Calculated properties

Crystal; Space group; Method; Remark; E_form [eV/atom]
B₂CTe; I4̄2d; r2SCAN; -; 0.46
La₂Al₃Ge; P6̄m2; SevenNet-0 (machine-learned potential); -; -0.61
ZrTa2TiSi2; Cm; MACE-MPA-0 (machine-learned potential); -; -0.61
BaWS₄; I4₁/amd; HSE06; -; -1.15
VCo3Si4; R3; LDA; -; -0.58
TiCu₂Pt; P4mm; MS2; doubtful: it includes the strain energy of another functional's geometry; -0.31
Na3LiCl3Br; P4/mmm; MACE-MPA-0+D3(BJ) (machine-learned potential); -; -1.96
Ru₂CuNi; P4mm; LDA; doubtful: it includes the strain energy of another functional's geometry; 0.16
In₂Ga₂SbAs₃; C2; PBEsol; -; -0.20
Hf₂Pt₂ZnHg; C2/m; SevenNet-l3i5 (machine-learned potential); -; -0.76
Zr₄CuPd₃Al₄; P2/m; r2SCAN; -; -0.70
AgNiSb₂; P3̄m1; r2SCAN+rVV10; -; -0.10